Simulation summary

| Formula | Symmetry | System | Functional | Cleavage energy E_cl [J/m2] |
|---|---|---|---|---|
| IrPS₃Se | C2/m | sheet, 2 layers | MACE-MPA-0+D3(BJ) (machine-learned potential) | 0.4 |
| MgPt3O8 | R-3m | sheet, 1 layer | rVV10 | 0.5 |
| GeBi₂S₂Te₂ | R3m | sheet, 2 layers | rVV10 | 0.6 |
| HfSHBr | R3m | sheet, 2 layers | rev-vdW-DF2 | 0.5 |
| WMoSSe3 | Pmc21 | sheet, 1 layer | rVV10 | 0.5 |
| PH4I | P4/nmm | sheet, 3 layers | vdW-DF-C09 | 0.9 |
| ZrSn₃S₇Se | Pm | sheet, 2 layers | MACE-MPA-0+D3(BJ) (machine-learned potential) | 0.4 |
| GeSe | R-3m | sheet, 4 layers | LDA | 0.2 |
| InSbS₃ | C2/m | sheet, 2 layers | SevenNet-l3i5+D3(BJ) (machine-learned potential) | 0.3 |
| BiRhBr₆ | C2 | sheet, 1 layer | PET-OMat-S+D3(BJ) (machine-learned potential) | 0.2 |
| AuInTe₂ | Pccm | sheet, 1 layer | HSE06+D3 | 0.2 |
| Nb2Sn3S6Se4 | Cm | sheet, 2 layers | r²SCAN+D3(BJ) | 0.3 |
| HgPH₃ | P2₁/m | sheet, 2 layers | rVV10 | 0.3 |
| CaS₂O₆ | R3 | sheet, 1 layer | SevenNet-l3i5+D3(BJ) (machine-learned potential) | 0.2 |
| Na₂TcI₆ | R3̄ | sheet, 2 layers | rVV10 | 0.3 |
| HfTiS₄ | C2/m | sheet, 2 layers | PET-MAD-S 1.6+D3(BJ) (machine-learned potential) | 0.4 |